First-principles data

According to r²SCAN+rVV10, SrZnGe [P63/mmc, no. 194] has a width of the hyperbolic range of photon energy of 0.00 eV, a chroma C* of 11, a lightness L* of 78, a redness a* of -3, a yellowness b* of 11 and a share of sunlight that a flat surface absorbs of 53 %.